Simulation summary

crystal  symmetry  functional  mean atomic volume [Å^3/atom]
W3Mo13  Amm2  r2SCAN meta-GGA  15.7
BeCdGe2P4  I-4  r2SCAN meta-GGA  19.9
CaPbZr2O6  Pmc21  r2SCAN meta-GGA  13.6
B₂NbTa₂  P4/mbm, No. 127  r2SCAN meta-GGA  12.6